Within r²SCAN+rVV10, a freestanding (111)-oriented Hf0.5Zr0.5O2 thin film 6 cation layers thick, cut from the ferroelectric orthorhombic Pca2_1 phase (polar axis c, Hf and Zr in alternate planes, with 1 × (OH⁻ added on the positive face and H⁺ added on the negative face), doped with 2 La for Hf and 1 O vacancy per 45 Å² cell, dopants in the outermost cation layer at the polarization's positive face) (remark: not checked against measurements) is found to have a ΔE_sol(La) (hex. La2O3 in, monoclinic HfO2 out) of -1.055 eV per La.